Simulation summary

Within AM05, the (100) surface plane of Sn2Zn2GeO8 (space group C2/m) (15.6 Å film) (remark: doubtful: it includes the strain energy of another functional's geometry) is found to have a γ_surf of 0.36 J/m^2.

Within HSE, the (001) surface plane of Rh2CrTe4 (space group C2/m) (11.8 Å film) (remark: doubtful: it includes the strain energy of another functional's geometry) is found to have a γ_surf of 1.20 J/m^2.

The (001) surface plane of FeAs4 (space group C2/m) (18.6 Å film) was studied in r²SCAN (remark: doubtful: it includes the strain energy of another functional's geometry), where its γ_surf equals 1.36 J/m^2.

Within PET-OMAD-S (machine-learned potential), the (100) surface of CsLiMgS2 (space group I-4m2) (6.2 Å film) is found to have a γ_surf of 0.66 J/m^2.

The (101) surface plane of InAu2 (space group I4/mcm) (9.1 Å film) was studied in LDA (remark: doubtful: it includes the strain energy of another functional's geometry), where its γ_surf equals 1.12 J/m^2.

Within HSE, the (11-20) surface of CoCu3 (space group P-6m2) (3.7 Å film) (remark: doubtful: it includes the strain energy of another functional's geometry) is found to have a γ_surf of 1.55 J/m^2.

Within GGA-PBEsol, the (010) surface plane of double perovskite NbLa2LiO6 (8.6 Å film) is found to have a γ_surf of 1.02 J/m^2.

Within mBEEF, the (110) surface plane of LaMg8 (space group I4/mmm) (6.8 Å film) (remark: doubtful: it includes the strain energy of another functional's geometry) is found to have a γ_surf of 0.76 J/m^2.